Computed values

formula  space group  system  functional  result
Ba2TaGeO6  P4/mmm  on the lattice of Ba2TaSnO6  optB86b-vdW  electronic DOS in a window of about ±0.2 eV centered on the Fermi energy 0.083 states/eV per atom
AgCu7  P-6m2  -  r2SCAN  cell volume per atom 13.5 Å3/atom
Ti3GaC  Pm-3m  -  HSEsol+SOC  electronic DOS in a window of about ±0.2 eV centered on the Fermi energy 0.431 states/eV per atom; shear modulus (VRH average) 118.8 GPa; Young's modulus (Voigt–Reuss–Hill average) 292.7 GPa; C11 392.2 GPa; C12 76.76 GPa; C44 98.14 GPa
monoclinic Sr2UCu2S5  C2/m, monoclinic  -  PBEsol+SOC  maximum atom-resolved spin moment 1.612 μB; max. abs. orbital moment on a single atom 1.963 μB
InScPt2Ga2  P-3m1  -  MS-PBEl  electronic DOS in a window of about ±0.2 eV centered on the Fermi energy 0.419 states/eV per atom
tetragonal FePt2Ag  P4/mmm, tetragonal  -  PET-OMat-S (machine-learned potential)  cell volume per atom 15.3 Å3/atom
Ni2CuAl4  R3m  -  BEEF-vdW  electronic DOS in a window of about ±0.2 eV centered on the Fermi energy 0.456 states/eV per atom
trigonal AlBN2  P3m1, trigonal  under biaxial strain of +1.5% in the (0001) plane, other dimensions fixed  PBE0  calculated direct gap Eg,dir 7.066 eV